gas-phase DEA process e⁻ + Sc(NH2) → Sc + NH2⁻ | B2GP-PLYP-D3(BJ)//ωB97X-D3(BJ) (remark: not checked against measurements; spin-contaminated) | thermodynamic energy threshold E_thr at 0 K 2.92 eV
gas-phase dissociative ionization e⁻ + BCl2(OiPr) → BCl(OiPr) + Cl⁺ + 2 e⁻ | r2SCAN-D4//ωB97X-D3(BJ) (remark: not checked against measurements) | thermodynamic energy threshold E_thr at 0 K 18.04 eV
electron ionization of gaseous Ti(SiH3)4 with neutral loss of Ti(SiH3)3 to leave SiH3⁺ and 2 free electrons | ωB97M-V//ωB97X-D3(BJ) (remark: not checked against measurements; unsure, as CCSD(T) disagrees) | thermodynamic energy threshold E_thr at 0 K 9.54 eV
the gas-phase dissociative ionization e⁻ + SiHFBrI → SiHFBr + I⁺ + 2 e⁻ | r2SCAN-D4//ωB97X-D3(BJ) (remark: not checked against measurements) | thermodynamic energy threshold E_thr at 0 K 13.50 eV